First-principles data

* the reaction CF2O* → CFO* + F* on Ir(100): RPBE//rev-vdW-DF2 energy of the transition state relative to the gas-phase reactant 0.23 eV
* CH3CH(CH3)OH* → CH3CH(CH3)O* + H* on Ru(0001) with 1.3 2,3-dimethylbutadiene molecules per nm² preadsorbed, 1.59 nm² cell, dmbd: 2,3-dimethylbutadiene: RPBE//rev-vdW-DF2 (remark: any barrier to entering the layer is left out) energy of the transition state relative to the gas-phase reactant 0.82 eV
* reaction Mo((CH3)3CN)2Cl2* → Mo((CH3)3CN)2Cl* + Cl* on Mo(110) precovered with 5.7 CH3 per nm², 1.75 nm² cell: r²SCAN+rVV10//rev-vdW-DF2 (remark: the same calculation in rev-vdW-DF2 missed its lab check on clean surfaces' barriers; the saddle has no imaginary mode on a rigid slab) energy of the transition state relative to the gas-phase reactant -2.69 eV
* the reaction Rh(MeCp)(chd)* → Rh(cyclo[CH2CHCHCHCHCH])(MeCp)* + H* on Rh(111) precovered with 7.6 CO per nm², 1.57 nm² cell, chd: 1,3-cyclohexadiene: optB88-vdW//rev-vdW-DF2 (remark: the same calculation in rev-vdW-DF2 missed its lab check on clean surfaces' barriers; the barrier may be too high, as the path starts above the reactants' lowest state; any barrier to entering the layer is left out) energy of the transition state relative to the gas-phase reactant -1.42 eV